Computed values

ScHf₂N₃ [P-3m1, #164] was studied in PET-MAD-S 1.6 (machine-learned potential), where its elastic constant C44 equals 178.2 GPa, its Poisson's ratio (Hill average) equals 0.222, its longitudinal speed of sound in a polycrystal equals 6.340 km/s, its transverse speed of sound in a polycrystal equals 3.789 km/s and its elastic Debye temperature equals 552.5 K.
Within DFT-LDA, ZrRu₂In [Fm-3m, #225] is found to have an elastic constant C44 of 94.76 GPa, a Poisson's ratio (Hill average) of 0.332, a longitudinal speed of sound in a polycrystal of 5.493 km/s, a transverse speed of sound in a polycrystal of 2.758 km/s and an elastic Debye temperature of 364.5 K.
Within SevenNet-l3i5 (machine-learned potential), Mg₂GeSiAs₄ [I-4, #82] is found to have an elastic constant C44 of 24.81 GPa, a Poisson's ratio (Hill average) of 0.351, a longitudinal speed of sound in a polycrystal of 4.704 km/s, a transverse speed of sound in a polycrystal of 2.251 km/s and an elastic Debye temperature of 258.1 K.
IrRhZnGa [F-43m, #216] was studied in DFT (PBEsol), where its elastic constant C44 equals 116.8 GPa, its Poisson's ratio (Hill average) equals 0.309, its longitudinal speed of sound in a polycrystal equals 5.210 km/s, its transverse speed of sound in a polycrystal equals 2.740 km/s and its elastic Debye temperature equals 384.5 K.
Within PET-OMat-S (machine-learned potential), Ca₂PdIn [P4/mmm, #123] (remark: doubtful: it relaxed to a cell whose proportions differ from the given one's by over 8%) is found to have an elastic constant C44 of 20.62 GPa, a Poisson's ratio (Hill average) of 0.291, a longitudinal speed of sound in a polycrystal of 3.752 km/s, a transverse speed of sound in a polycrystal of 2.037 km/s and an elastic Debye temperature of 230.4 K.
Within PET-OMat-S (machine-learned potential), YCoH₆ [R-3m, #166] is found to have an elastic constant C44 of 39.55 GPa, a Poisson's ratio (Hill average) of 0.243, a longitudinal speed of sound in a polycrystal of 5.843 km/s, a transverse speed of sound in a polycrystal of 3.405 km/s and an elastic Debye temperature of 577.3 K.
HgInAsSe [R3m, #160] was studied in PET-OMAD-S (machine-learned potential), where its elastic constant C44 equals 17.56 GPa, its Poisson's ratio (Hill average) equals 0.329, its longitudinal speed of sound in a polycrystal equals 3.378 km/s, its transverse speed of sound in a polycrystal equals 1.706 km/s and its elastic Debye temperature equals 186.3 K.
Within PET-OMat-S (machine-learned potential), WMo₇ [I4/mmm, #139] is found to have an elastic constant C44 of 99.65 GPa, a Poisson's ratio (Hill average) of 0.302, a longitudinal speed of sound in a polycrystal of 6.027 km/s, a transverse speed of sound in a polycrystal of 3.210 km/s and an elastic Debye temperature of 425.2 K.
Within EAM (force field), Fe₃PtNi₂ [P3m1, #156] is found to have an elastic constant C44 of 41.12 GPa, a Poisson's ratio (Hill average) of 0.364, a longitudinal speed of sound in a polycrystal of 4.310 km/s, a transverse speed of sound in a polycrystal of 1.990 km/s and an elastic Debye temperature of 293.6 K.
SnSiC [P-3m1] was studied in HSE06 hybrid DFT, where its elastic constant C44 equals 53.71 GPa, its Poisson's ratio (Hill average) equals 0.220, its longitudinal speed of sound in a polycrystal equals 6.461 km/s, its transverse speed of sound in a polycrystal equals 3.873 km/s and its elastic Debye temperature equals 490.0 K.
Within PET-OMat-S (machine-learned potential), Gd₂Ni₂GeSi [P-6m2, #187] is found to have an elastic constant C44 of 39.84 GPa, a Poisson's ratio (Hill average) of 0.347, a longitudinal speed of sound in a polycrystal of 4.048 km/s, a transverse speed of sound in a polycrystal of 1.957 km/s and an elastic Debye temperature of 245.9 K.
Ti2Ru3Ni [R-3m] was studied in PET-OMat-S (machine-learned potential), where its elastic constant C44 equals 59.74 GPa, its Poisson's ratio (Hill average) equals 0.356, its longitudinal speed of sound in a polycrystal equals 5.809 km/s, its transverse speed of sound in a polycrystal equals 2.749 km/s and its elastic Debye temperature equals 376.4 K.
HfTiNbZn [P4mm, #99] was studied in SevenNet-l3i5 (machine-learned potential), where its elastic constant C44 equals 41.60 GPa and its Poisson's ratio (Hill average) equals 0.391.
Within PET-OMat-S (machine-learned potential), stannite-type Ag₂ZnGeS₄ is found to have an elastic constant C44 of 29.86 GPa, a Poisson's ratio (Hill average) of 0.336, a longitudinal speed of sound in a polycrystal of 4.408 km/s, a transverse speed of sound in a polycrystal of 2.190 km/s and an elastic Debye temperature of 260.9 K.
Within MACE-MPA-0 (machine-learned potential), TaNbMoAl [P4mm] is found to have an elastic constant C44 of 63.64 GPa, a Poisson's ratio (Hill average) of 0.324, a longitudinal speed of sound in a polycrystal of 5.173 km/s, a transverse speed of sound in a polycrystal of 2.643 km/s and an elastic Debye temperature of 343.9 K.
Within PET-OMat-S (machine-learned potential), Ba₂ZnCuP₂ [P-6m2, #187] is found to have an elastic constant C44 of 31.56 GPa, a Poisson's ratio (Hill average) of 0.256, a longitudinal speed of sound in a polycrystal of 4.246 km/s, a transverse speed of sound in a polycrystal of 2.430 km/s and an elastic Debye temperature of 276.7 K.